First-principles data

Compound & System & Functional & Remark & Result \\
\hline
corundum (aluminum(III) oxide) & W-on-Al substitution, overall spin moment 3 μB when the defect charge is 0, 2 μB when it is -1 & r²SCAN & a lower state was found; such barriers missed their lab check, and real ones can be far lower & classical capture barrier from the configuration-coordinate curves (electron capture at charge 0) 0.05 eV; Marcus capture barrier (electron capture at charge 0) 0.06 eV \\
near-interface Al_In plus F in an a-HfO$_{2}$/a-In$_{2}$O$_{3}$ stack & at a depth of 3.0 Å in amorphous In$_{2}$O$_{3}$ from interface 1 & r²SCAN & one site in one model; a metastable level in HSE06; the glass itself may hold the carrier; involves a charge at which the stack's own anions bond to each other; the same calculation in HSE06 missed its lab check & transition level above valence band of amorphous In2O3 (+1/0) 0.87 eV \\